First-principles data

Cs$_{2}$PdCuCl$_{6}$ (space group I4/mmm, no. 139) by HISS → D(E) averaged from about 0.4 eV below to about 0.4 eV above E$_{F}$ 0.202 states/eV per atom
Hg$_{4}$Be$_{3}$Se$_{2}$Te$_{5}$ (space group R3m, no. 160) by PET-OMat-S (machine-learned potential) (remark: without LO-TO splitting) → highest Γ-point phonon frequency 506 cm⁻¹
ordered Ga$_{0.75}$Al$_{0.25}$P$_{0.25}$As$_{0.75}$ (space group Pmm2, no. 25), +1.5% isotropic strain within the (001) plane by GFN1-xTB (tight binding) → mean atomic volume 23.4 Å^3/atom
Sr$_{2}$Cu$_{2}$TiSe$_{5}$ (space group C2/m, no. 12) by r²SCAN → mean atomic volume 22.9 Å^3/atom
Sc3Rh2Pt (space group P4/mmm) by HSE (remark: doubtful: it includes the strain energy of another functional's geometry) → formation energy per atom -1.29 eV per atom
Ba$_{3}$SnO$_{4}$ (space group I4/mmm, no. 139) by r²SCAN → crystal density 6.236 g/cc, ⟨d$_{NN}$⟩ 2.381 Å, lattice constant a 6.545 Å, lattice constant c 7.394 Å, average distance from the Sn site to its 4 nearest neighbors 2.121 Å
MgZnHgO$_{3}$ (space group P2/m, no. 10), ε_[001] = +2%, uniaxial by GGA-PBEsol → strain-induced change in total energy 1.405 meV per atom, stress along the uniaxial loading direction (positive for tension) 2.210 GPa
cubic Na$_{3}$Sb (space group Fm-3m, no. 225), ε_[001] = -0.5%, uniaxial by LDA → calculated band-gap energy 0.58 eV [experiment: unstrained Na3Sb (α, P63/mmc): band gap = 1.1 eV]